DFT results

amorphous In-Zn-O with In:Zn = 5:1, In atom (bonded to 6 O at 2.08 to 2.32 Å), defect-free quenched configuration #5
functional: r2SCAN
remark: such values missed their lab check, which had only other elements; a learned potential made the glass
¹¹⁵In NMR quadrupolar coupling parameter C_Q: 199 MHz
asymmetry parameter η of the electric field gradient tensor: 0.89

amorphous In-Ga-O with In:Ga = 1:1, In atom (bonded to 5 O at 2.03 to 2.23 Å), defect-free quenched configuration #5
functional: HSE06 on r2SCAN geometries
remark: such values missed their lab check, which had only other elements; a learned potential made the glass
¹¹⁵In NMR quadrupolar coupling parameter C_Q: -132 MHz

amorphous indium gallium zinc oxide with an atomic ratio of In:Ga:Zn = 2:1:2, In atom (bonded to 6 O; 3.74 Å from the defect) at interstitial H (charge -1; as a hydroxyl; nearest metals In at 2.6 Å, Zn at 2.6 Å, Zn at 2.6 Å, In at 2.7 Å and In at 2.8 Å)
functional: HSE06 on r2SCAN geometries
remark: such values missed their lab check, which had only other elements; a learned potential made the glass; it may ionize in a larger cell; metals trap two of the electrons, and in HSE06 such forms are almost never as stable as charge +1
¹¹⁵In NMR quadrupolar coupling parameter C_Q: -120 MHz

amorphous In-Ga-O with In:Ga = 1:5, In atom (with a share of the trapped electrons; neighbours O at 2.11, 2.12 and 2.13 Å; nearest metal Ga at 2.62 Å; 5.15 Å from the defect) at an O vacancy holding one H (charge -1; as H on metal; the missing O was bonded to 3 Ga; nearest metals Ga at 1.8 Å, Ga at 1.8 Å, Ga at 2.6 Å, Ga at 3.4 Å and Ga at 3.5 Å)
functional: LAK on r2SCAN geometries
remark: such values missed their lab check, which had only other elements; a learned potential made the glass; metals trap two of the electrons, and in HSE06 such forms are almost never as stable as charge +1; includes a lasting rearrangement of the glass
¹¹⁵In NMR quadrupolar coupling parameter C_Q: -294 MHz
asymmetry parameter η of the electric field gradient tensor: 0.36

amorphous In-Ga-Zn oxide (In:Ga:Zn = 3:2:1), In atom (bonded to 5 O; to 6 O without the defect; 2.26 Å from the defect) at an O vacancy (charge +2; the missing O was bonded to 2 In, 1 Ga and 1 Zn; nearest metals In at 2.3 Å, In at 2.3 Å, Ga at 2.3 Å, Zn at 2.4 Å and Ga at 3.6 Å)
functional: r2SCAN
remark: such values missed their lab check, which had only other elements; a learned potential made the glass; includes a lasting rearrangement of the glass
¹¹⁵In NMR quadrupolar coupling parameter C_Q: -290 MHz
asymmetry parameter η of the electric field gradient tensor: 0.33

amorphous In-Ga-O with In:Ga = 3:1, In atom (bonded to 5 O at 2.06 to 2.23 Å), defect-free quenched configuration #6
functional: r2SCAN
remark: such values missed their lab check, which had only other elements; a learned potential made the glass
¹¹⁵In NMR quadrupolar coupling parameter C_Q: -246 MHz
asymmetry parameter η of the electric field gradient tensor: 0.77

amorphous In-Zn-O with In:Zn = 2:1, In atom (bonded to 5 O; 3.57 Å from the defect) at interstitial H (charge -1; as a hydroxyl; nearest metals Zn at 2.4 Å, Zn at 2.5 Å, In at 2.7 Å, In at 2.8 Å and In at 3.0 Å)
functional: LAK on r2SCAN geometries
remark: such values missed their lab check, which had only other elements; a learned potential made the glass; metals trap two of the electrons, and in HSE06 such forms are almost never as stable as charge +1; includes a lasting rearrangement of the glass
¹¹⁵In NMR quadrupolar coupling parameter C_Q: 310 MHz

amorphous In-Zn oxide (In:Zn = 1:3), In atom (bonded to 5 O at 2.09 to 2.20 Å), defect-free, quenched sample 7
functional: HSE06 on r2SCAN geometries
remark: such values missed their lab check, which had only other elements; a learned potential made the glass
¹¹⁵In NMR quadrupolar coupling parameter C_Q: -132 MHz

amorphous indium gallium zinc oxide with an atomic ratio of In:Ga:Zn = 10:1:1, In atom (bonded to 6 O; to 5 O without the defect; 2.83 Å from the defect) at an O vacancy holding two H (charge +2; as one H on metal and a hydroxyl; the missing O was bonded to 2 Ga and 1 Zn; nearest metals Ga at 1.8 Å, Zn at 1.9 Å, Ga at 2.8 Å, Ga at 3.2 Å and In at 3.5 Å)
functional: r2SCAN
remark: such values missed their lab check, which had only other elements; a learned potential made the glass
¹¹⁵In NMR quadrupolar coupling parameter C_Q: -330 MHz
asymmetry parameter η of the electric field gradient tensor: 0.48

amorphous In2O3, In atom (bonded to 6 O; 2.54 Å from the defect) at interstitial H (charge +1; as a hydroxyl; nearest metals In at 2.5 Å, In at 2.6 Å, In at 2.6 Å, In at 3.0 Å and In at 3.4 Å)
functional: HSE06 on r2SCAN geometries
remark: such values missed their lab check, which had only other elements; a learned potential made the glass; the sign means little, as η is near 1
¹¹⁵In NMR quadrupolar coupling parameter C_Q: -64 MHz

amorphous In-Ga-O with In:Ga = 2:1, In atom (bonded to 6 O; 3.39 Å from the defect) at an O vacancy (charge +2; the missing O was bonded to 3 In; nearest metals In at 2.3 Å, In at 2.6 Å, Ga at 2.9 Å, In at 3.3 Å and Ga at 3.4 Å)
functional: r2SCAN
remark: such values missed their lab check, which had only other elements; a learned potential made the glass
¹¹⁵In NMR quadrupolar coupling parameter C_Q: -340 MHz
asymmetry parameter η of the electric field gradient tensor: 0.56

amorphous In-Ga-Zn oxide (In:Ga:Zn = 5:1:6), In atom (bonded to 5 O; 3.58 Å from the defect) at interstitial H (charge -1; as a hydroxyl; nearest metals Zn at 2.5 Å, Zn at 2.6 Å, Ga at 2.6 Å, Zn at 2.7 Å and Zn at 3.0 Å)
functional: LAK on r2SCAN geometries
remark: such values missed their lab check, which had only other elements; a learned potential made the glass; it may ionize in a larger cell; metals trap two of the electrons, and in HSE06 such forms are almost never as stable as charge +1; includes a lasting rearrangement of the glass
¹¹⁵In NMR quadrupolar coupling parameter C_Q: 171 MHz

amorphous indium gallium zinc oxide with an atomic ratio of In:Ga:Zn = 2:1:3, In atom (bonded to 5 O; to 6 O without the defect; 2.48 Å from the defect) at an O vacancy holding two H (charge 0; as two H on metals; the missing O was bonded to 3 In and 1 Zn; nearest metals In at 2.0 Å, Zn at 2.3 Å, In at 2.5 Å, In at 2.5 Å and Zn at 2.6 Å)
functional: LAK on r2SCAN geometries
remark: such values missed their lab check, which had only other elements; a learned potential made the glass
¹¹⁵In NMR quadrupolar coupling parameter C_Q: 210 MHz

amorphous In-Ga-Zn oxide (In:Ga:Zn = 5:1:3), In atom (with a share of the trapped electrons; neighbours O at 2.19, 2.20 and 2.21 Å; nearest metal Zn at 2.75 Å; 4.07 Å from the defect) at interstitial H (charge -1; as a hydroxyl; nearest metals Zn at 2.6 Å, In at 2.6 Å, Ga at 2.6 Å, Zn at 2.6 Å and Ga at 2.7 Å)
functional: LAK on r2SCAN geometries
remark: such values missed their lab check, which had only other elements; a learned potential made the glass; it may ionize in a larger cell; metals trap two of the electrons, and in HSE06 such forms are almost never as stable as charge +1; includes a lasting rearrangement of the glass
¹¹⁵In NMR quadrupolar coupling parameter C_Q: -377 MHz
asymmetry parameter η of the electric field gradient tensor: 0.37

low-density amorphous structure of InGaZnO4 at 4.75 grams per cubic centimetre, In atom (bonded to 5 O; 2.48 Å from the defect) at interstitial H (charge -1; as a hydroxyl; nearest metals In at 2.5 Å, Zn at 2.7 Å, Zn at 2.7 Å, In at 3.6 Å and Ga at 3.6 Å)
functional: HSE06 on r2SCAN geometries
remark: such values missed their lab check, which had only other elements; a learned potential made the glass; metals trap two of the electrons, and in HSE06 such forms are almost never as stable as charge +1
¹¹⁵In NMR quadrupolar coupling parameter C_Q: 173 MHz

amorphous In-Ga-Zn oxide (In:Ga:Zn = 1:2:1), In atom (bonded to 6 O; 2.64 Å from the defect) at interstitial H (charge +1; as a hydroxyl; nearest metals Zn at 2.3 Å, In at 2.4 Å, Ga at 2.6 Å, In at 2.6 Å and Ga at 2.8 Å)
functional: r2SCAN
remark: such values missed their lab check, which had only other elements; a learned potential made the glass
¹¹⁵In NMR quadrupolar coupling parameter C_Q: 155 MHz
asymmetry parameter η of the electric field gradient tensor: 0.35

amorphous In-Ga-Zn oxide (In:Ga:Zn = 2:3:1), In atom (bonded to 5 O; 3.11 Å from the defect) at interstitial H (charge +1; as a hydroxyl; nearest metals Ga at 2.4 Å, Ga at 2.5 Å, In at 2.7 Å, Ga at 2.9 Å and Ga at 3.0 Å)
functional: HSE06 on r2SCAN geometries
remark: such values missed their lab check, which had only other elements; a learned potential made the glass
¹¹⁵In NMR quadrupolar coupling parameter C_Q: 216 MHz

amorphous In-Zn-O with In:Zn = 1:2, In atom (bonded to 5 O at 2.08 to 2.28 Å), defect-free quenched configuration #6
functional: r2SCAN
remark: such values missed their lab check, which had only other elements; a learned potential made the glass
¹¹⁵In NMR quadrupolar coupling parameter C_Q: 293 MHz
asymmetry parameter η of the electric field gradient tensor: 0.49

amorphous In-Zn-O with In:Zn = 1:1, In atom (bonded to 6 O; 3.48 Å from the defect) at an O vacancy holding one H (charge +1; as H on metal; the missing O was bonded to 2 In and 2 Zn; nearest metals Zn at 1.9 Å, In at 2.1 Å, Zn at 2.6 Å, In at 3.0 Å and In at 3.6 Å)
functional: HSE06 on r2SCAN geometries
remark: such values missed their lab check, which had only other elements; a learned potential made the glass; the sign means little, as η is near 1
¹¹⁵In NMR quadrupolar coupling parameter C_Q: -120 MHz

amorphous indium gallium zinc oxide with an atomic ratio of In:Ga:Zn = 1:3:2, In atom (with a share of the trapped electrons; neighbours O at 2.07, 2.13 and 2.18 Å; nearest metal Zn at 2.80 Å; 1.58 Å from the defect) at an O vacancy (charge 0; the missing O was bonded to 1 In, 2 Ga and 1 Zn; nearest metals In at 1.6 Å, Ga at 2.0 Å, Zn at 2.1 Å, Ga at 2.2 Å and Zn at 3.6 Å)
functional: LAK on r2SCAN geometries
remark: such values missed their lab check, which had only other elements; a learned potential made the glass
¹¹⁵In NMR quadrupolar coupling parameter C_Q: -282 MHz
asymmetry parameter η of the electric field gradient tensor: 0.50

amorphous In-Ga-Zn oxide (In:Ga:Zn = 1:1:2), In atom (bonded to 5 O and 1 H; to 5 O without the defect; 1.95 Å from the defect) at an O vacancy holding one H (charge -1; as H on metal; the missing O was bonded to 2 In and 2 Zn; nearest metals Zn at 1.7 Å, Zn at 2.0 Å, In at 2.1 Å, In at 2.1 Å and In at 3.1 Å)
functional: r2SCAN
remark: such values missed their lab check, which had only other elements; a learned potential made the glass; it may ionize in a larger cell; metals trap two of the electrons, and in HSE06 such forms are almost never as stable as charge +1; the sign means little, as η is near 1
¹¹⁵In NMR quadrupolar coupling parameter C_Q: -154 MHz
asymmetry parameter η of the electric field gradient tensor: 0.90

amorphous indium gallium zinc oxide with an atomic ratio of In:Ga:Zn = 4:1:1, In atom (bonded to 5 O; to 6 O without the defect; 2.55 Å from the defect) at an O vacancy with one H 2.6 Å away (charge -1; as H on metal; the missing O was bonded to 3 In and 1 Zn; the metals nearest to the vacant site are Ga at 1.7 Å, In at 1.7 Å, In at 2.5 Å, In at 2.9 Å and Zn at 3.2 Å)
functional: HSE06 on r2SCAN geometries
remark: such values missed their lab check, which had only other elements; a learned potential made the glass; metals trap two of the electrons, and in HSE06 such forms are almost never as stable as charge +1
¹¹⁵In NMR quadrupolar coupling parameter C_Q: 419 MHz

amorphous indium gallium zinc oxide with an atomic ratio of In:Ga:Zn = 3:1:1, In atom (bonded to 6 O; 3.80 Å from the defect) at interstitial H (charge -1; as H on metal; nearest metals Zn at 1.6 Å, In at 2.3 Å, In at 2.6 Å, Zn at 3.7 Å and Ga at 3.7 Å)
functional: LAK on r2SCAN geometries
remark: such values missed their lab check, which had only other elements; a learned potential made the glass; usually not the lowest form at this charge; includes a lasting rearrangement of the glass
¹¹⁵In NMR quadrupolar coupling parameter C_Q: -173 MHz